Simulation summary

Compound & Space group & Theory & Density of electronic states g(E) within roughly 0.4 eV on either side of the Fermi level [states/eV per atom] \\
\hline
Ru6Rh6CuNi3 & Fmm2, #42 & r²SCAN+rVV10 & 1.253 \\